{"compound": "Be1 F4 Ge1", "space_group": "P21, no. 4", "method": "r2SCAN+rVV10", "formation energy [eV per atom]": -2.85}
{"compound": "Hf2 Lu1 O8 Ta1", "space_group": "P1, no. 1", "method": "r2SCAN meta-GGA", "theoretical band gap [eV]": 4.08}